Simulation summary

(101) surface of α-cristobalite SiO$_{2}$ with 4.9 Q³ silanols/nm², band of the C-H stretch of CH3 bonded to N (the lower in wavenumber of 2 such; one mode per cell) at the reacting site after the step La-O-H* + Hf(NMe2)4 → La-O-Hf(NMe2)3* + HNMe2 (earlier: LaCp3 binds at O-H and loses Cp as CpH, then H2O replaces the grafted group's Cp with OH, releasing CpH (twice)), simulation cell of 1.6 nm²
functional: r2SCAN+rVV10
remark: not checked against measurements; other bonds also changed, which the equation doesn't show; the product may have lower forms
infrared intensity (per cell, field normal to the surface): 0.2 km/mol

bare Ru(0001) surface, band of the rock of CH3 bonded to Si (the higher in wavenumber of 2 such; one mode per cell) at the reacting site after the step SiMe3* → SiMe2* + Me* (earlier: SiMe3(NMe2) dissociates at its bond to NMe2), simulation cell of 1.0 nm²
functional: DFT (PBEsol)
remark: not checked against measurements; the product may have lower forms
infrared intensity (per cell, field normal to the surface): 15 km/mol

H/Si(001)-(2×1) (fully covered apart from the reacting sites), band of the Si-H stretch of SiH bonded to Cl and two Si (one mode per cell) at the reacting site before the step Cl* + H* → HCl(g) (with one atom from each of two neighbouring top atoms that aren't dimerised (SiH-Cl and SiH-H); each site atom also has an outer H), simulation cell of 2.4 nm²
functional: r2SCAN+rVV10
remark: not checked against measurements
infrared intensity (per cell, field normal to the surface): 0.3 km/mol

InGaZnO$_{4}$ (amorphous, surface OH: 6.9 nm⁻²), band of the bend of OH bonded to Ga (the higher in wavenumber of 2 such; one mode per cell) at the reacting site before the step O-H* + TiCl4 → O-TiCl3* + HCl, simulation cell of 1.2 nm²
functional: DFT (PBEsol)
remark: not checked against measurements; one small patch, and a learned potential made the glass; rough, from few k-points
infrared intensity (per cell, summed over both in-plane directions): 97 km/mol